Compound  Symmetry  Case  Method  Remark  Result  measured
hexagonal Li3Sb  P63/mmc, No. 194  -  r2SCAN with independent particles and r2SCAN's gap, where absorption reaches 1 per μm  by direct transitions alone, 1.47 eV above the indirect gap  E(α = 1 μm⁻¹) 2.33 eV  -
HoCuSnCl6  R3  -  r2SCANh  -  ΔE_f -1.67 eV/atom  -
antifluorite Na2Te  -  -  r²SCAN  -  ΔE_f -1.13 eV/atom  formation enthalpy = -349.4 kJ/mol (298 K)
rock-salt CdS  -  -  a calculation of effective masses (r2SCAN on HSE06+D3's structure, without spin-orbit coupling)  -  average hole effective mass 0.49 m_e; electron density-of-states effective mass 0.52 m_e; minimum directional electron effective mass 0.24 m_e; electron effective mass in the heaviest direction 0.24 m_e; CB to CB+1 separation ΔE at the CBM k-point 5.00 eV; valence-band DOS effective mass 9.14 m_e  CdS (P63mc): hole mass = 0.8 m_e (density-of-states), electron mass = 0.2 m_e (300 K)
Ga2Ca2O5  Ima2, No. 46  -  r2SCAN, of the electrons alone, at long wavelengths  -  refractive index (RI) 1.902; refractive index anisotropy (Δn) 0.026  -
BaCs2F4  Cmmm, No. 65  -  r²SCAN  -  volume per atom 30.8 Å³ per atom  -
GaAlGeO5  C2/m  -  HSE  -  volume per atom 11.0 Å³ per atom  -
Cd2K  Fd-3m, No. 227  -  GGA-PBEsol  -  magnetic moment per atom 0.00 Bohr magnetons per atom  -
Ni2TlSe3  R-3m, No. 166  -  r2SCAN+rVV10  -  magnetic moment per atom 0.00 Bohr magnetons per atom  -
Ga2PbSb2O7  R32, No. 155  -  r²SCAN  -  crystallographic density D_x 5.69 g/cm^3; decomposition energy (negative if stable) 48 meV atom⁻¹; cohesive energy (E_coh) 4.41 eV/atom  -
Ba2Si  Fm-3m, No. 225  -  HSE  without LO-TO splitting  highest phonon wavenumber at q = 0 (without LO–TO splitting) 161 cm-1  -
Ba2HfPoO6  R-3  -  DD-r2SCANH with spin-orbit coupling  -  DD-r²SCANH E_g(min. direct) − E_g(fundamental) 0.04 eV  -
ilmenite-type MgNaCl3  -  -  r2SCAN+rVV10  -  magnetic moment per atom 0.00 Bohr magnetons per atom  -
Ga2ZnGeN4  I-42m, No. 121  -  a calculation of effective masses (r2SCAN on HSE06's structure, without spin-orbit coupling)  -  averaged hole mass from the r2SCAN meta-GGA 0.96 m_e; electron density-of-states effective mass 0.18 m_e; minimum directional electron effective mass 0.18 m_e; electron effective mass in the heaviest direction 0.19 m_e; CB to CB+1 separation ΔE at the CBM k-point 1.62 eV; valence-band DOS effective mass 1.27 m_e  -
Ni4CoO5  I4/m  -  r2SCAN+U  -  calculated minimum direct band gap 3.33 eV  -
Ti3Rh2In3  P-62m  -  PBEsol with the coupling to phonons  -  Sommerfeld constant γ 12.11 mJ/(mol K²)  -
SbTe2  P-3m1  -  vdW-DF3-opt2  -  volume per atom 31.7 Å³ per atom  -
WVNaO6  P1, No. 1  -  at 0 K, LDA  -  largest component of the clamped Pockels tensor 112.38 pm/V; maximum n³r (clamped) 2081.5 pm/V; largest clamped electro-optic figure of merit n³r/ε with ε along the field 30.90 pm/V  -
Tl4Te3  I4/mmm, No. 139  -  the learned potential PET-MAD, at its own relaxed structure and not DFT's  -  MLIP equilibrium volume V_0 36.15 Å³ per atom; ΔE_f (MLIP-only relaxation) -0.318 eV/atom; energy above the convex hull after relaxation with a machine-learned potential alone 39 meV atom⁻¹  -
NaCsH2S2  I4/m, No. 87  -  r²SCAN  -  calculated VBM–CBM gap 3.85 eV  -
FeSi-type SnRh  -  -  r²SCAN  -  degree of current spin polarization (negative when minority-spin dominated) 0.0 %; minimum plasma energy ħω_p over all directions 1.88 eV; maximum plasma frequency over all directions 1.88 eV; bulk resistivity times mean free path, ρ_0λ 46.8 10⁻¹⁶ Ω m²; product of bulk resistivity and mean free path along the most favourable axis 46.8 10⁻¹⁶ Ω m²; ρλ along the worst axis 46.8 10⁻¹⁶ Ω m²  -
PdSr2LiH6  P4/mmm, No. 123  -  r²SCAN  -  intrinsic resistivity at 300 K 54.5 uOhm cm  -
GaLiPo2  I-42d, No. 122  -  r2SCAN+rVV10  -  magnetic moment per atom 0.00 Bohr magnetons per atom  -
BiTl  Fm-3m, No. 225  -  r²SCAN  -  volume per atom 32.4 Å³ per atom  -
PbTiS2  R-3m  -  GGA-PBEsol  -  electrical resistivity due to phonon scattering at 300 K along the least resistive direction 24.52 uOhm cm; ratio of the resistivity along the least conductive direction to that along the most conductive 1.62; ρ_ph(77 K) from Ziman's resistivity formula 4.87 uOhm cm; temperature coefficient of resistivity (TCR) due to electron-phonon scattering at 300 K 0.36 % per K; Drude scattering time τ at 300 K 6.8 fs; plasma frequency (PBEsol) 5.05 eV  -
SnLi2F4  C2/m, No. 12  -  r²SCAN  -  ΔE_f -2.77 eV/atom  -
TlLiNa  Cmcm, No. 63  -  r²SCAN  -  volume per atom 24.3 Å³ per atom  -
Tc6RuRh  Pmm2  -  r²SCAN  -  crystallographic density D_x 11.72 g/cm^3; cohesive energy (E_coh) 6.24 eV/atom; DOS at the Fermi level 0.855 per eV per atom  -
BaSrO2  R-3m  -  r²SCAN  -  volume per atom 19.2 Å³ per atom  -
CdCu2GeS4  Pc, No. 7  -  r2SCAN, of the electrons alone, at long wavelengths  -  refractive index anisotropy (Δn) 0.068; refractive index (RI) 2.827  -
ZnB2N2  R-3m, No. 166  -  r2SCAN+rVV10  -  decomposition energy (negative if stable) 67 meV atom⁻¹; DOS at the Fermi level 0.07 per eV per atom  -
CaPtBe  P213  at: X  a learned potential, harmonic, on a structure that the potential relaxed and DFT didn't  -  MLIP-predicted lowest ω_opt(Γ) (< 0 if imaginary) 11 cm-1; ML-potential frequency of the top Gamma-point phonon excluding the LO shift 539 cm-1; phonon ω_min over cell-doubling q (ML potential, < 0 if imaginary) -35 cm-1; wavenumber of the largest imaginary mode from a machine-learned force field (written as negative, 0 if absent) -35 cm-1; phonon ω_max (MLIP) 542 cm-1; MLIP minimum X-point phonon frequency (negative values denote imaginary frequencies) -35 cm-1  -